Simulation summary

| Formula | Functional | Result |
|---|---|---|
| gas-phase reaction Zr(SiH3)Cl3 → Zr(SiH3)Cl2 + Cl | PBE0-D3(BJ) | Zr-Cl bond length to the leaving ligand in the reactant 2.315 Å; Wiberg-Mayer bond order to the leaving group (total) 1.07; relaxed force constant of the dissociating bond 245 N/m; QTAIM charge of the leaving ligand in the reactant -0.60 e; non-ZPE-corrected dissociation energy to fragments in their unrelaxed geometries 515 kJ/mol |
| the reaction (MeCp)* → cyclo[C(CH2)CHCHCHCH]* + H* on Rh(111) | rev-vdW-DF2 | TS C···H distance (bond cleavage) 1.42 Å; abs(ν_imag) at the TS, rigid slab 744 cm-1; net Bader charge of the adsorbate at the transition state -0.10 e; ΔZPE‡ (forward) -0.14 eV |